Computed values

Within HSE06 on r2SCAN geometries, a Ga atom (bonded to 4 O at 1.80 to 1.91 Å) in amorphous InGaZnO4 cooled from the melt at 3 K/ps (defect-free, quenched sample 1) (remark: such values missed their lab check; a learned potential made the glass) is found to have a nuclear quadrupole coupling constant C_Q of ⁷¹Ga of 25.5 MHz.